DFT results

| Formula | Space group | Case | Theory | Theoretical band gap [eV] |
|---|---|---|---|---|
| cubic titanium niobium nitride (Ti₃NbN₄) | No. 221 | - | GAM | 0.00 |
| OsSi4P4 | P1 | +3% uniaxial strain along [010], other dimensions held | HISS | 2.46 |